Simulation summary

With rev-vdW-DF2, we obtain for the surface reaction SiH2I_ads → SiH2_ads + I_ads on CoSi(100), Co/Si termination (remark: this method missed its lab check; the saddle has no imaginary mode on a rigid slab; the top lies below the separated reactants or products) an activation barrier relative to the adsorbed reactant of 0.15 eV.
Calculations on Re_4/ML-WSe2 (ML = monolayer) (minimum-energy configuration found, non-reacted with the surface) with r²SCAN+rVV10 (remark: this method missed its lab check) yield a formation energy per atom with respect to bulk metal of 4.23 eV and an Eb = (E_slab + n E_atom − E_cluster/slab)/n of 3.73 eV.
With r²SCAN, we obtain for an O atom (bonded to 4 Zn; 3.61 Å from the defect) at interstitial H (charge -1; as a hydroxyl; nearest metals Ga at 2.3 Å, Ga at 2.5 Å, Ga at 2.6 Å, Zn at 3.1 Å and Zn at 3.1 Å) in amorphous ternary oxide containing gallium and zinc in a mole ratio of 1 to 2 (remark: such values missed their lab check; a learned potential made the glass; metals trap two of the electrons, and in HSE06 such forms are almost never as stable as charge +1) a NQCC C_Q for ¹⁷O of 5.14 MHz and a ηQ of 0.27.
With HSE06-D3//r²SCAN+rVV10, we obtain for MoF6 adsorbed on hydroxylated rutile SnO2(110), with 4.7 terminal OH and 4.7 bridging OH per nm² (adsorbed without dissociation, 0.78/nm²) (remark: not checked against measurements; depends on the slab's thickness) an adsorption energy (negative if bound) of -0.52 eV.
Calculations on the reaction O-H* + B2H6 → O-B2H5* + H2 (first ligand exchange) on α-cristobalite SiO2(101) with 4.9 single silanols per nm² (1.63 nm² cell) with ωB97M-V//r²SCAN+rVV10 with a CCSD(T) cluster correction (remark: not checked against measurements; other bonds change too) yield a reaction energy from separated reactants to separated products of -0.09 eV, an energy of reaction from isolated reactants to adsorbed products, before any product desorbs of 0.02 eV and an energy of desorption of the gaseous product of -0.11 eV.
Calculations on HF-modified α-Al2O3(0001) (5.1 molecules/nm² adsorbed on the bare surface) (1.37 nm^2 surface supercell) with r²SCAN+rVV10 (remark: a rebuilt layer, which a real surface needn't reach) yield a mean net atomic charge (Bader) of added F with 1 Al neighbors of -0.88 e and a d_F-Al (avg.), added F bound to 1 Al of 1.658 Å.
With PBEsol + Landauer transport, we obtain for the asymmetric 48.6° grain boundary (2 -5 0)/(-14 -1 8) (Σ87) in bcc Mo (remark: the same calculation in r2SCAN missed its lab check) a specific resistance of 0.858 fΩ m², an average reflection probability R for electrons incident from the (2 -5 0) grain of 52.3 %, an average reflection probability R for electrons incident from the (-14 -1 8) grain of 51.3 % and a G/A (Landauer) of 0.6034 ×10¹⁵ S/m².
With r²SCAN+rVV10, we obtain for W/InSe monolayer with one upper-face Se monovacancy (one W atom, no substrate) (transition-state structure for through-plane migration across the sheet) (remark: the highest hop lies on one face, not in the crossing) a net spin magnetization of 2 Bohr magnetons and a minimum W–In separation of 2.71 Å.